P63mc BeO(10-10) on Pnma YAlO3(110) / r2SCAN+rVV10 with HSE06 band edges / E_v(BeO) - E_v(YAlO3) 0.771 eV / E_c(BeO) - E_c(YAlO3) 3.01 eV
Fm-3m SrF2(111) on P63/mmc MoS2(0001) / r2SCAN+rVV10 with HSE06 band edges / E_v(SrF2) - E_v(MoS2) -3.60 eV / E_c(SrF2) - E_c(MoS2) 4.02 eV
rhombohedral copper aluminum oxide (01-12)/cubic cadmium sulfide (110) heterojunction / r2SCAN+rVV10 with HSE06 band edges / E_v(CuAlO2) - E_v(CdS) 0.339 eV / E_c(CuAlO2) - E_c(CdS) 1.73 eV
P3221 SiO2(10-11) on C2/c LaNbO4(110), fit 2 / r2SCAN+rVV10 with HSE06 band edges / E_v(SiO2) - E_v(LaNbO4) -1.47 eV / E_c(SiO2) - E_c(LaNbO4) 1.13 eV
cadmium chloride (0001)/RbPrSe2(0001) heterojunction / r2SCAN+rVV10 with HSE06 band edges (remark: 4f levels left out) / E_v(CdCl2) - E_v(RbPrSe2) -4.75 eV / E_c(CdCl2) - E_c(RbPrSe2) -2.40 eV
sodium bismuthate (0001)/rhombohedral gallium oxide (01-12) heterojunction / r2SCAN+rVV10 with HSE06 band edges / E_v(NaBiO3) - E_v(Ga2O3) -0.764 eV / E_c(NaBiO3) - E_c(Ga2O3) -2.76 eV
lithium hexafluorozirconate (10-10)/aluminum nitride (10-10) heterojunction / r2SCAN+rVV10 with HSE06 band edges / E_v(Li2ZrF6) - E_v(AlN) -5.56 eV / E_c(Li2ZrF6) - E_c(AlN) -2.22 eV
sodium bromide (110)/indium arsenide (110) heterojunction, coincidence cell 3 / r2SCAN+rVV10 with HSE06 band edges / E_v(NaBr) - E_v(InAs) -2.74 eV / E_c(NaBr) - E_c(InAs) 2.30 eV
magnesium germanium arsenide (100)/barium orthotitanate (010) heterojunction / r2SCAN+rVV10 with HSE06 band edges / E_v(MgGeAs2) - E_v(Ba2TiO4) 2.55 eV / E_c(MgGeAs2) - E_c(Ba2TiO4) -1.70 eV
RbHoS2(0001)/palladium thiophosphate (0001) heterojunction / r2SCAN+rVV10 with HSE06 band edges (remark: 4f levels left out) / E_v(RbHoS2) - E_v(Pd3P2S8) 1.80 eV / E_c(RbHoS2) - E_c(Pd3P2S8) 2.44 eV
P63/mmc BN(0001) on R-3m NiBr2(0001) / r2SCAN+rVV10 with HSE06 band edges / E_v(BN) - E_v(NiBr2) 0.825 eV / E_c(BN) - E_c(NiBr2) 3.06 eV
strontium fluoride (110)/cubic strontium zirconate (110) heterojunction / r2SCAN+rVV10 with HSE06 band edges / E_v(SrF2) - E_v(SrZrO3) -2.50 eV / E_c(SrF2) - E_c(SrZrO3) 1.72 eV
Pm-3m RbCaF3(110) on P42/nmc ZrO2(100) / r2SCAN+rVV10 with HSE06 band edges / E_v(RbCaF3) - E_v(ZrO2) -2.65 eV / E_c(RbCaF3) - E_c(ZrO2) 0.379 eV
calcium molybdate (001)/yttrium niobate (010) heterojunction / r2SCAN+rVV10 with HSE06 band edges / E_v(CaMoO4) - E_v(YNbO4) -0.313 eV / E_c(CaMoO4) - E_c(YNbO4) -0.677 eV
potassium zinc fluoride (100)/barium magnesium tungstate (100) heterojunction / r2SCAN+rVV10 with HSE06 band edges / E_v(KZnF3) - E_v(Ba2MgWO6) -1.37 eV / E_c(KZnF3) - E_c(Ba2MgWO6) 0.719 eV
sodium yttrium sulfide (10-14)/Pb2OClF(010) heterojunction / r2SCAN+rVV10 with HSE06 band edges / E_v(NaYS2) - E_v(Pb2OClF) 1.11 eV / E_c(NaYS2) - E_c(Pb2OClF) 0.959 eV